DFT results

scheelite-type YVO4 in I41/a / HSE12 (remark: doubtful: it includes the strain energy of another functional's geometry) / E − E(I41/amd): 43.33 meV/atom
lutetium vanadium oxide (LuVO$_{4}$) in Cmcm / PET-OMat-S (machine-learned potential) / E − E(I41/amd): 48.14 meV/atom